hexagonal Al1 Au1 Ti1(112̄0) slab (space group P6̄m2, #187), thickness t = 10.9 Å by PET-OMat-S (machine-learned potential) → surface energy 1.51 J/m2
BaSr3Sb2O (space group I4mm), F substituting for O, 1 in 5 by HSE06 → calculated widest gap near the Fermi level 1.294 eV, calculated gap between filled and empty levels 0.000 eV
monoclinic Ag1 Ca2 Ga1 N1(0 0 1) slab (space group P2₁/m, #11), thickness t = 7.4 Å by HSE06 → density of states within about 0.2 eV of the Fermi level 0.241 states/eV per atom
Cr3Si-type V₃Ge by r2SCAN → lattice constant a 4.740 Å, density 7.031 g/cm³, mean distance to the nearest neighbour 2.440 Å, mean distance from Ge to its 12 nearest neighbours 2.650 Å; vs expt.: a = 4.783 Å (Cr3Si type)
Zn3GaO4 (space group I-42m) by LDA → density of states within about 0.4 eV of the Fermi level 0.103 states/eV per atom
Ag2SnS2Se (space group Cmc21), (100) surface, 12.2 Å film by PBEsol → calculated smallest direct gap 0.854 eV
cubic Co1 Cu1 Sc1 Sn1 (space group F4̄3m, #216) by LDA → density of states within about 0.4 eV of the Fermi level 0.731 states/eV per atom
Ru3Co2Cu (space group Amm2), (010) surface, 6.6 Å film by PET-OMat-S (machine-learned potential) → surface energy 2.53 J/m2
thortveitite-type calcium pyroarsenate, H_O (site 1 of 3), substituted fraction x = 1/21 by rMS-RPBEl → net spin moment of the cell 1 μB, largest spin moment on one atom 0.154 μB
trigonal Sn2 Ta1 Ti3(101̄0) slab (space group P3̄m1, #164), thickness t = 16.1 Å by HSE06 → density of states within about 0.2 eV of the Fermi level 0.536 states/eV per atom
orthorhombic Ca1 O6 Sn2 Sr1 (space group Pmn2₁, #31), F_O (site 4 of 4), substituted fraction x = 1/24 by r2SCAN+rVV10 (remark: doubtful: it includes the strain energy of another functional's geometry) → substitution energy 0.31 eV
monoclinic Ge2 Pt3 Si2(0 0 1) slab (space group C2/m, #12), thickness t = 14.9 Å by r2SCAN → mean distance to the nearest neighbour 2.438 Å, distance between the film's outermost nuclei 13.39 Å, shortest distance between two atoms 2.394 Å
CuPN2 (space group I-42d), Bi substituting for P, 1 in 8 by r2SCAN+rVV10 → substitution energy 5.93 eV
Ti5AlPb2 (space group I4/mcm), (101) surface, 11.6 Å film by EV93 → work function 3.39 eV
tetragonal Cu4 Ni5(0 0 1) slab (space group I4/mmm, #139), thickness t = 3.5 Å by HSE06 → calculated band gap 0.00 eV
orthorhombic Al1 La2 Ni8 Rh1 (space group Cmmm, #65), neutral Vac_Ni (next to 1 Al, 3 La, 7 Ni and 1 Rh), 36 atoms per supercell by HSE06 → density of states within about 0.4 eV of the Fermi level 0.546 states/eV per atom
orthorhombic Nb3 S8 Ta1 (space group Immm, #71) by HSE06 (remark: doubtful: the cell and its end members may not have kept one structure) → energy of mixing from NbS2 and TaS2 in the P42/mnm structure -2.827 meV/atom
tetragonal Ga5 La1 Rh1 (space group P4/mmm, #123) by r2SCAN → lattice constant a 4.402 Å, lattice constant c 7.024 Å
orthorhombic Se2 Te1 Zn3 (space group C222, #21), neutral Vac_Se (site 1 of 3), 24 atoms per supercell by mTASK → calculated widest gap near the Fermi level 2.691 eV, calculated gap between filled and empty levels 2.691 eV
tetragonal Ag4 Br3 I1 (space group I4̄2m, #121), neutral Vac_I, supercell size: 32 atoms, reference: pure elements by HSE06 (remark: doubtful: it includes the strain energy of another functional's geometry) → defect formation energy 3.11 eV
hexagonal Ba1 Cd1 O1 Po1(112̄0) slab (space group P6₃mc, #186), thickness t = 6.7 Å by HSE06 → ionization energy 4.98 eV
InAlTe3 (space group Cc), (010) surface, 6.4 Å film by PBEsol+D3(BJ) → ionization energy 5.17 eV
monoclinic Ag8 Mg1 Sr3 (space group Cm, #8), neutral Vac_Ag (site 2 of 4), supercell size: 36 atoms, reference: pure elements by PBEsol → defect formation energy 0.96 eV
tetragonal FeGa₃ (iron trigallide) (space group P4₂/mnm, #136), Be_Ga (2-fold site), substituted fraction x = 1/24 by PBEsol → substitution energy 1.12 eV